Calculations on the reaction C2H5* → CH3CH* + H* on Rh(100) with harmonic transition-state theory on optB88-vdW//rev-vdW-DF2 (remark: the same calculation in rev-vdW-DF2 missed its lab check on barriers) yield a log10 of the rate constant of the forward reaction in s⁻¹ at 200 °C of 10.7, a log10 of the rate constant of the forward reaction in s⁻¹ at 300 °C of 11.1, a log10 of the rate constant of the forward reaction in s⁻¹ at 400 °C of 11.4 and a log10 of the reverse rate constant in s⁻¹ at 300 °C, per site at unit coverages of 8.1.

With harmonic transition-state theory on RPBE//rev-vdW-DF2, we obtain for the NH$_{2}$ + O → NH + OH reaction with all species adsorbed on Ir(100) (remark: a lower minimum lies just before the saddle) a log₁₀(k$_{1}$/s⁻¹), forward step, per site with θ = 1 for each adsorbed reactant, T = 200 °C of 9.7, a log₁₀(k$_{1}$/s⁻¹), forward step, per site with θ = 1 for each adsorbed reactant, T = 300 °C of 10.2 and a log₁₀(k$_{1}$/s⁻¹), forward step, per site with θ = 1 for each adsorbed reactant, T = 400 °C of 10.6.

Calculations on the decomposition of surface-bound CH$_{3}$OH to surface-bound CH$_{3}$O and H on Mo(110) with 7.1 coadsorbed CO per nm² (1.12 nm² surface supercell) with harmonic transition-state theory on r²SCAN+rVV10//rev-vdW-DF2 (remark: the same calculation in rev-vdW-DF2 missed its lab check on clean surfaces' barriers; the barrier may be too high, as the path starts above the reactants' lowest state) yield a log10 of the rate constant of the forward reaction in s⁻¹ at 200 °C of 9.1, a log10 of the rate constant of the forward reaction in s⁻¹ at 300 °C of 9.8, a log10 of the rate constant of the forward reaction in s⁻¹ at 400 °C of 10.4 and a log10 of the reverse rate constant in s⁻¹ at 300 °C, per site at unit coverages of -1.2.

With harmonic transition-state theory on RPBE//rev-vdW-DF2, we obtain for the reaction Ru(cymene)(chd)* → Ru(chd)* + cymene* on Ru(10-15) precovered with 5.9 CO per nm² (1.69 nm² cell, chd: 1,3-cyclohexadiene, cymene: p-cymene) (remark: an adsorbate's ring lies on the surface, and has nearly left its metal; the barrier may be too high, as the path starts above the reactants' lowest state; only an estimate, as no saddle converged; may be too fast, as any rise to the separated fragments isn't counted; the reactant is unbound in this method, so this means little) a log10 of the rate constant of the forward reaction in s⁻¹ at 200 °C of -2.9, a log10 of the rate constant of the forward reaction in s⁻¹ at 300 °C of 0.0 and a log10 of the rate constant of the forward reaction in s⁻¹ at 400 °C of 2.0.

With harmonic transition-state theory on optB88-vdW//rev-vdW-DF2, we obtain for MoOCl$_{4}$(ads) → MoOCl$_{3}$(ads) + Cl(ads) on tetragonal MoSi$_{2}$(112) (Si termination, Si precoverage 16.9 nm⁻²) (1.24 nm² surface supercell) (remark: the same calculation in rev-vdW-DF2 missed its lab check on clean surfaces' barriers; the surface itself rearranges; the layer rearranges into a lower form than its reference; the layer has a lower arrangement that the search missed; the barrier may be too high, as the path starts above the reactants' lowest state; the saddle has no imaginary mode on a rigid slab; counts from the reactant's rearranged layer; the saddle is mainly another motion than the bond's breaking; may be too fast, as any rise to the separated fragments isn't counted) a log10 of the rate constant of the forward reaction in s⁻¹ at 200 °C of 10.8, a log10 of the rate constant of the forward reaction in s⁻¹ at 300 °C of 11.3 and a log10 of the rate constant of the forward reaction in s⁻¹ at 400 °C of 11.6.

Calculations on the reaction Al(C2H5)2(acac)* → Al(C2H5)(acac)* + C2H5* on Al/Ru-terminated RuAl(110) (acac: acetylacetonate) with harmonic transition-state theory on rev-vdW-DF2 (remark: this method missed its lab check on barriers) yield a log10 of the rate constant of the forward reaction in s⁻¹ at 200 °C of 12.2, a log10 of the rate constant of the forward reaction in s⁻¹ at 300 °C of 12.3, a log10 of the rate constant of the forward reaction in s⁻¹ at 400 °C of 12.3, a log10 of the reverse rate constant in s⁻¹ at 300 °C, per site at unit coverages of 9.1 and a log10 γ at 300 °C, γ = reaction probability per gas-surface collision of 0.0.